CH3/Mo(111), 1.2 nm² cell / optB88-vdW//rev-vdW-DF2 / average chemisorption or physisorption energy per adsorbate at 0.8 per nm², negative if bound -2.38 eV / average chemisorption or physisorption energy per adsorbate at 3.3 per nm², negative if bound -2.42 eV / average chemisorption or physisorption energy per adsorbate at 5.8 per nm², negative if bound -2.41 eV / average chemisorption or physisorption energy per adsorbate at 7.5 per nm², negative if bound -2.35 eV / average chemisorption or physisorption energy per adsorbate at 9.2 per nm², negative if bound -2.19 eV / average chemisorption or physisorption energy per adsorbate at 10.0 per nm², negative if bound -2.06 eV
1,3-CHD/Ru(10-11), 0.93 nm² cell, chd: 1,3-cyclohexadiene / optB88-vdW//rev-vdW-DF2 (remark: not checked against measurements) / average chemisorption or physisorption energy per adsorbate at 2.2 per nm², negative if bound -2.31 eV / average chemisorption or physisorption energy per adsorbate at 3.2 per nm², negative if bound -2.07 eV